{"compound": "a-InGaZnO (In:Ga:Zn = 3:2:1)", "system": "O atom (bonded to 2 In, 1 Ga and 1 Zn; 2.53 Å from the defect) at an O vacancy (charge +2; the missing O was bonded to 1 In, 1 Ga and 1 Zn; nearest metals Ga at 2.2 Å, In at 2.5 Å, Zn at 2.6 Å, In at 3.1 Å and Ga at 3.5 Å)", "method": "DFT (r2SCAN)", "remark": "such values missed their lab check; a learned potential made the glass", "oxygen-17 quadrupolar coupling C_Q [MHz]": -2.19, "quadrupolar asymmetry": 0.69}
{"compound": "bare Mo(110)", "system": "band of the C-H stretch of CH2 bonded to C and three Mo (the higher in wavenumber of 2 such; one mode per cell) at the reacting site after the step Et* → CH2=CH2* + H* (earlier: Et is adsorbed alone), 1.1 nm² cell", "method": "r²SCAN+rVV10", "remark": "not checked against measurements; the product may have lower forms", "out-of-plane IR intensity per cell [km/mol]": 0.0}
{"compound": "SiGe (F-43m) with S on 3.12% of the Ge sites (7.3×10²⁰ cm⁻³)", "system": "ordered alloy, periodic array of neutral dopants, at the undoped r2SCAN lattice, site symmetry -43m, no spin-orbit coupling", "method": "LAK on r²SCAN geometries", "remark": "not checked against measurements; another form is close in energy, and other methods may prefer it; its carriers are neither clearly free nor bound; the conduction band edge is ill-defined", "ΔEC on doping, lowest sublevel of the split edge [eV]": -0.309, "spectral weight of the lowest level of the split conduction band edge [%]": 41, "energy shift on doping of the second-lowest component of the split conduction band minimum [eV]": -0.019, "fraction of conduction-band-edge spectral weight in the second lowest of the split levels [%]": 19, "energy shift due to doping of the third-lowest-lying level of the split conduction band bottom [eV]": 0.202, "weight of the third-lowest level split from the CBM [%]": 38}
{"compound": "O vacancy with 2 added F atoms near the monoclinic HfO2(001)/amorphous SiO2 interface", "system": "5.9 Å into the monoclinic HfO2 from interface 1", "method": "hybrid DFT (HSE06)", "remark": "one site in one model; shallow levels aren't counted; its depth differs with its charge", "most stable charge state for EF at the valence band maximum of monoclinic HfO2 [e]": 2, "stable q for EF = CBM of monoclinic HfO2 [e]": -2}